{"formula": "tetragonal Ti₂NbBi", "sg": "No. 123", "xc": "RPA@r2SCAN", "E_f [eV/atom]": -0.20}
{"formula": "trigonal Ti₆O", "sg": "No. 162", "case": "-1% uniaxial deformation along [112̄0]", "xc": "CHGNet 0.3.0 (machine-learned potential)", "remark": "without LO-TO splitting", "highest Γ-point phonon frequency [cm-1]": 196}
{"formula": "Ag3Co", "sg": "I4/mmm", "xc": "PET-OMat-S (machine-learned potential)", "remark": "not the ground state", "volume per atom [A^3/atom]": 16.3}
{"formula": "triclinic NBrCl", "sg": "No. 2", "case": "(100) in-plane biaxial strain of +2.4%, no out-of-plane cell relaxation", "xc": "evGW@r2SCAN", "calculated direct gap E_g,dir [eV]": 5.497}